| Compound | Symmetry | Case | Method | Remark | Result |
|---|---|---|---|---|---|
| P21/c monoclinic phase of ZrO2 with Ga dopants on 6.25% of cation sites and V co-dopants on 6.25% | - | zero external stress, random alloy modelled by one Zr28Ga2V2O64 SQS | r2SCAN+rVV10 | - | ⟨Z*⟩ of Ga 3.54 e; ⟨Z*⟩ of Zr 5.34 e; ⟨Z*⟩ of V 5.60 e; ⟨Z*⟩ of O -2.62 e |
| low-density a-InGaZnO4 (ρ = 5.53 g/cm³) | - | O atom (bonded to 1 In and 2 Zn; 3.51 Å from the defect) at interstitial H (charge -1; as a hydroxyl; nearest metals Zn at 2.5 Å, Zn at 2.5 Å, Zn at 2.7 Å, Zn at 3.2 Å and Zn at 3.6 Å) | r²SCAN | not checked against measurements; a learned potential made the glass; it may ionize in a larger cell; metals trap two of the electrons, and in HSE06 such forms are almost never as stable as charge +1; includes a lasting rearrangement of the glass; without the cell's charged background, about 0.2 eV higher per unit of positive charge; with the core hole its sign may differ | initial-state contribution to the O 1s binding energy shift from the average over O atoms in the defect-free film -0.43 eV; initial-state oxygen 1s core-electron binding energy minus that of the same atom without the defect -0.12 eV |
| gallium monoarsenide (GaAs) | F-43m | glide on (111) with slip vector 1/6[11-2], glide set, n-type, free carriers 10×10²⁰ /cm³ | r²SCAN | not checked against measurements | unstable SFE with out-of-plane relaxation only 1300 mJ/m²; fractional slip displacement at the energy maximum, relaxed only along the plane normal 0.5; theoretical shear strength from the maximum slope of the γ-surface slip path, with relaxation only perpendicular to the slip plane 18.29 GPa; GSFE at full slip (normal relaxation only) 46.4 mJ/m² |
| Mo(110), with half a layer of O in threefold hollows (2×1) | - | C atom (bonded to O and 2 C, and to Mo of the surface) of intact adsorbed hexafluoroacetylacetone (enol), coverage 0.89 per nm² | RPBE ΔSCF on r2SCAN+rVV10 geometries | its lab check passed, but had no case like this; at best metastable, as a reacted form is lower | BE(C 1s) relative to the Fermi edge with single-line experimental calibration 285.73 eV |
| TiO2 in the brookite structure with substitution of 5 Hf for Ti per 8 f.u. | - | single quasirandom configuration, fully relaxed at zero pressure | GGA-PBEsol | the same calculation in r2SCAN+rVV10 missed its lab check; these methods wrongly put other TiO2 phases below rutile; the brookite cell's phonons weren't tested | energy difference ΔE relative to the rutile structure -28.2 meV per formula unit |
| ruthenium monoaluminide (RuAl) | Pm-3m | interstitial H | PBEsol + defect scattering theory | not checked against measurements | dilute-limit defect resistivity per at.% 0.612 μΩ cm per at.% |
| gaseous Mo(NH2)⁻ | - | quintet, anion of: amidomolybdenum | ωB97X-D3(BJ) | - | net Hirshfeld charge on the Mo atom -0.62 e; net charge on the amido ligand from Hirshfeld population analysis -0.38 e; Hirshfeld atomic spin population of molybdenum 3.89; Hirshfeld spin population of the amido group 0.11 |
| Si0.5Ge0.5(100), with OH on each dimer's Si and H on its Ge, on alternate sides of the row | - | reaction BuSH → SBu* + H* (by S-H scission, opening one of the surface's Si-Ge bonds; BuSH = butanethiol), 1.22 nm² surface unit cell | r2SCAN+rVV10 | one random arrangement of the alloy | length of the new H-Ge bond in the product 1.52 Å; length of the new S-Si bond in the product 2.12 Å |
| dehydrated amorphous SiO2 with strained, exposed Si sites and 1.4 free OH/nm² | - | C atom (in C4H10Al; bonded to 2 H, C and Al; one of 2 alike) of reacted AlEt3 (split into C4H10Al (on O) and C2H5 (on Si)), coverage 0.69 × 10¹⁴ cm⁻² | r2SCAN ΔSCF on r2SCAN+rVV10 geometries | not checked against measurements; one small patch, and a learned potential made the glass; the surface is metastable, as it has a lower form; other products may be lower | C 1s binding energy minus that of C with bonds to 2 H, C and Al in triethylaluminium vapour -0.20 eV; initial-state part of the C 1s shift (relative to C bonded to 2 H, C and Al in gaseous AlEt3) 0.56 eV; final-state (screening) part of the C 1s shift (relative to C bonded to 2 H, C and Al in gaseous AlEt3) -0.76 eV |
| diamond cubic Si | Fd-3m | interstitial Zn, charge +1, 1 unpaired electron | r2SCAN + T-matrix | not checked against measurements; leaves out scattering by the defect's spin or reorientation | phonon frequency at the scattering resonance 2.6 THz |
| amorphous HfO2 with 6.7 OH/nm² | - | reaction [C4H10O3P]H* + Hf(NMe2)4 → [C4H10O3P]Hf(NMe2)3* + HNMe2 (Hf(NMe2)4 = tetrakis(dimethylamido)hafnium) at a full inhibitor layer of butylphosphonic acid (bound by BuPO3H2 + OH* → PC4H10O3* + H2O; 3.3 per nm²), 1.19 nm² surface unit cell | HSE06-D3(BJ)//r2SCAN+rVV10 | not checked against measurements; one patch of a glass that a learned potential made; the separated products may be too high | E(separated products) − E(separated reactants) -0.84 eV |
| amorphous In-Ga oxide (In:Ga = 1:2) | - | Ga atom (bonded to 5 O at 1.89 to 2.00 Å), defect-free, quenched sample 1 | r2SCAN with semicore states | such values missed their lab check; a learned potential made the glass | ⁷¹Ga quadrupolar coupling constant C_Q 22.1 MHz |
| splitting of CH2CHCH* into co-products C2H2* and CH2* on the (111) face of copper | - | - | r2SCAN+rVV10//rev-vdW-DF2 | the same calculation in rev-vdW-DF2 missed its lab check | ETS − EIS, with the adsorbed reactant as initial state 1.47 eV |
| fragmentation of surface-bound SiF2N(CH3)2 into surface-bound N(CH3)2 and SiF2 on the silicon-terminated (10-11) face of MoSi2 in its hexagonal form | - | - | r2SCAN+rVV10//rev-vdW-DF2 | the same calculation in rev-vdW-DF2 missed its lab check | ETS − EIS, with the adsorbed reactant as initial state 0.83 eV |
| Li2PtGa | F-43m | r2SCAN lattice parameters and atomic positions | r2SCAN + Boltzmann transport with a constant mean free path | not checked against measurements | Δρ⊥/ρ0 (orbital, averaged over three axes, Bλ = 100 T·nm) 0.35 %; Δρ⊥/ρ0 (orbital, averaged over three axes, Bλ = 1000 T·nm) 16 %; orbital LMR at B × MFP = 100 T nm (mean of three axes) 0.21 %; orbital LMR at B × MFP = 1000 T nm (mean of three axes) 7.1 % |
| water attack facilitated by H2SO4(aq) on the SiN_x model cluster Si(NHSiH3)3-NH2 with rupture of the Si–N bond | - | 3 more waters included explicitly, 1 mol dm⁻³ etchant with its components already associated, proceeds associatively | ωB97M-V/C-PCM//B3LYP-D4 | this method missed its lab check | ΔG(TS4) vs. separated reactants (Si–N cleavage, 25 °C) -9.8 kJ/mol; Gibbs free energy of the product complex relative to the separated reactants at 25 °C -84.0 kJ/mol |